α-AlF3 (R-3c), interstitial Ru
functional: HSE06
remark: the guest may have taken a host atom's site
nearest-neighbour distance dNN of Ru (neighbour: F), charge +4: 1.85 Å
nearest-neighbour distance dNN of Ru (neighbour: F), charge +3: 1.93 Å